First-principles data

With DFT-HSE06, we obtain for a defect pair of magnesium substituting for hafnium and an oxygen vacancy defect in polar orthorhombic hafnium oxide (space group #29) (charge -1, spin 1/2, on the O site with 3 Hf at a mean 2.10 Å, about C1 symmetry, nucleus: Mg with 6 O at 2.10 to 2.47 Å, part of the defect, 3.95 Å from the atom with the most spin) (remark: the electron may be partly the host's own; the isotropic part lacks core polarization) a ²⁵Mg A-tensor eigenvalue closest to zero of -12.2 MHz, a ²⁵Mg HFC principal component A_ii (middle in magnitude) of -12.2 MHz and a ²⁵Mg principal hyperfine coupling constant of largest magnitude of -14.9 MHz.